Simulation summary

compound	case	method	remark	initial-state zinc 1s core-electron binding energy minus its mean value in the film without defects [eV]	initial-state contribution to the Zn 1s binding energy shift, referenced to the same atom with no defect present [eV]
amorphous In-Zn oxide (In:Zn = 1:2)	Zn atom (bonded to 4 O; 2.53 Å from the defect) at interstitial H (charge +1; as a hydroxyl; nearest metals Zn at 2.2 Å, Zn at 2.5 Å, In at 2.6 Å, In at 2.6 Å and In at 2.8 Å)	r2SCAN meta-GGA	not checked against measurements; a learned potential made the glass; without the cell's charged background, about 0.2 eV higher per unit of positive charge; with the core hole its sign may differ	-0.25	0.10